Simulation summary

YAgSSe (space group Cmm2), uniaxial strain ε = +1.5% along [010]
functional: DFT-r2SCAN
unit-cell edge length a: 9.172 Å
length of lattice vector b: 9.828 Å
cell parameter along the c axis: 4.142 Å
ρ: 5.475 g/cc
mean nearest-neighbour (NN) spacing: 2.690 Å
minimum distance from Ag to its nearest neighbors: 2.658 Å

In₂Ga₂S₃Se (space group Cm), (100) in-plane biaxial strain of +2%
functional: SevenNet-0+D3(BJ) (machine-learned potential)
strain energy: 6.024 meV atom⁻¹
average in-plane stress (tensile positive): 1.876 GPa

CoCuPd₈ (space group Cmmm), under 9 GPa
functional: EAM (force field)
volume: 13.5 Å³ per atom

Mn₂NiAl₃ (space group P4/mmm)
functional: MACE-MPA-0 (machine-learned potential)
remark: without LO-TO splitting
highest Γ-point phonon frequency: 298 cm^-1

TiTaGe₂As₂ (space group P4mm)
functional: PET-MAD-S 1.6 (machine-learned potential)
volume: 16.8 Å³ per atom

MoGeO₂ (space group C2/m)
functional: DFT-r2SCAN
computed bandgap: 0.00 eV

Au₂AgInSb (space group P3m1)
functional: DFT-PBEsol
lowest q = 0 optical phonon frequency ν_opt (minus sign if imaginary): 62.59 cm^-1

CaSn₂Te₃ (space group Immm)
functional: DFT-PBEsol
arithmetic mean of the Voigt and Reuss shear moduli: 25.47 GPa
Hill-averaged Young's modulus: 64.24 GPa
Poisson's ratio νH in the Hill approximation: 0.261
speed of sound (longitudinal, polycrystalline): 3.683 km/s
S-wave velocity of the polycrystalline material: 2.094 km/s

Mg₂TeO₅ (space group Cmcm)
functional: SevenNet-0 (machine-learned potential)
arithmetic mean of the Voigt and Reuss shear moduli: 55.25 GPa
Hill-averaged Young's modulus: 143.4 GPa
Poisson's ratio νH in the Hill approximation: 0.298
speed of sound (longitudinal, polycrystalline): 6.749 km/s
S-wave velocity of the polycrystalline material: 3.621 km/s
Debye temperature (elastic): 517.1 K

In₂Al₅Sb₄As₃ (space group R3m), under 3 GPa
functional: DFT-PBEsol
volume: 26.6 Å³ per atom

SrMn₂P₂ (space group P3̄m1)
functional: DFT-r2SCAN
remark: doubtful: it relaxed to a cell whose proportions differ from the given one's by over 8%
D(E) averaged from about 0.2 eV below to about 0.2 eV above EF: 0.294 states/eV per atom
electron spin polarization in an energy window around EF: -36.98 %
largest atomic spin magnetic moment: 4.379 μB

Hf₄InPtN₂ (space group P6̄m2)
functional: DFT-r2SCAN
volume: 16.0 Å³ per atom

Sr2IrH5 (space group I4mm)
functional: SOGGA
volume: 13.4 Å³ per atom

FeC₂N₂S₂ (space group C2/m), uniaxial strain ε = +1.5% along [100]
functional: r2SCAN+rVV10
remark: not the ground state
magnetic moment: 0.57 Bohr magnetons per atom

CsKF₂ (space group R3̄m)
functional: DFT-r2SCAN
lowest q = 0 optical phonon frequency ν_opt (minus sign if imaginary): 75.97 cm^-1

Pb₂Hg₃Te₅ (space group I4̄m2)
functional: DFT-PBEsol
volume: 39.0 Å³ per atom